Calculations on monoclinic ZrMoO₅ in No. 14 with r2SCAN+rVV10 yield a mass density of 4.64 g cm⁻³, an energy above the lowest-energy combination of other phases of 74 meV atom⁻¹ and a cohesive energy E_c of 6.50 eV atom⁻¹.

Calculations on monoclinic In₂IrO₅ in No. 12 with r²SCAN yield a volume of 12 Å^3/atom.

Calculations on orthorhombic Li₂Mn₂GeO₅ in No. 36 with r²SCAN yield a total magnetic moment per atom of 0.0 μB per atom.

Calculations on orthorhombic Mg₂CoSe₃ in No. 44 with r2SCAN+rVV10 yield a volume of 24 Å^3/atom.

With r2SCAN+rVV10, we obtain for CuAu2GeP2 in P21/c a mass density of 9.09 g cm⁻³, an energy above the lowest-energy combination of other phases of 59 meV atom⁻¹, a cohesive energy E_c of 3.90 eV atom⁻¹ and a total DOS at the Fermi energy of 0.13 per eV per atom.

Calculations on Ag4Cu5O10 in C2/m with r²SCAN yield a volume of 12 Å^3/atom.

Calculations on monoclinic SnRuTeO₇ in No. 14 with r2SCAN+rVV10 yield a maximum on-site magnetic moment of 0.95 μ_B, a volume magnetization μ_0M of 0.00 T and a FM stabilisation energy against the most favourable competing order of -171.7 meV per magnetic atom.

With r²SCAN, we obtain for hexagonal GaTi₃N₄ in No. 187 a total magnetic moment per atom of 0.0 μB per atom.

Calculations on the (213̄0) facet of trigonal ZrSi₂O₆ in No. 162 with r²SCAN yield a surface energy of 1.6 J/m².

With r²SCAN, we obtain for PdAl2O4 in P42/mcm a mass density of 4.40 g cm⁻³, an energy above the lowest-energy combination of other phases of 166 meV atom⁻¹ and a cohesive energy E_c of 5.60 eV atom⁻¹.

With r²SCAN, we obtain for CaCuNiTe3 in Cmcm an enthalpy of formation of -0.6 eV atom⁻¹.

With r2SCAN+rVV10, we obtain for W2S5 in P3m1 a total magnetic moment per atom of 0.0 μB per atom.

With r²SCAN, we obtain for tetragonal GeIr₂O₆ in No. 113 a mass density of 10.01 g cm⁻³, an energy above the lowest-energy combination of other phases of 7 meV atom⁻¹, a cohesive energy E_c of 5.14 eV atom⁻¹ and a total DOS at the Fermi energy of 0.30 per eV per atom.

Calculations on monoclinic TiCu₃P₂ in No. 10 with r2SCAN+rVV10 yield a mass density of 6.01 g cm⁻³, a cohesive energy E_c of 4.51 eV atom⁻¹ and a total DOS at the Fermi energy of 0.321 per eV per atom.

With r²SCAN, we obtain for tetragonal Co₄Al in No. 87 a maximum on-site magnetic moment of 1.73 μ_B, a volume magnetization μ_0M of 1.34 T, a Fermi-level spin polarization magnitude of 51 % and a FM stabilisation energy against the most favourable competing order of 100 meV per magnetic atom.

Calculations on tetragonal Fe₅Ga₂Si in No. 139 with r²SCAN yield a calculated band gap of 0.0 eV.

With r²SCAN, we obtain for PdGa in Pnma (no spin) a mass density of 9.35 g cm⁻³, a cohesive energy E_c of 4.03 eV atom⁻¹ and a total DOS at the Fermi energy of 0.388 per eV per atom.

With r²SCAN, we obtain for BaSrYCu4O8 in Amm2 a total magnetic moment per atom of 0.0 μB per atom.

With r2SCAN+rVV10, we obtain for hexagonal MgMn₂Te₃ in No. 193 a total magnetic moment per atom of 0.0 μB per atom.

With r²SCAN, we obtain for cubic La₁₂Ni₆Sn in No. 204 a volume of 28 Å^3/atom.

Calculations on tetragonal VRhGa₂ in No. 129 with r²SCAN yield a mass density of 8.70 g cm⁻³, an energy above the lowest-energy combination of other phases of 62 meV atom⁻¹, a cohesive energy E_c of 4.40 eV atom⁻¹ and a total DOS at the Fermi energy of 0.70 per eV per atom.

With r²SCAN, we obtain for monoclinic La₂IrO₄ in No. 12 (remark: the magnetic order is undecided) a maximum on-site magnetic moment of 0.46 μ_B, a volume magnetization μ_0M of 0.00 T and a Fermi-level spin polarization magnitude of 0.00 %.

With r²SCAN, we obtain for the (101̄1) facet of hexagonal Fe₃Ge in No. 194 a surface energy of 1.9 J/m².

With r2SCAN+rVV10, we obtain for the (110) facet of monoclinic Na(H₂S)(SeH) in No. 12 a surface energy of 0.1 J/m².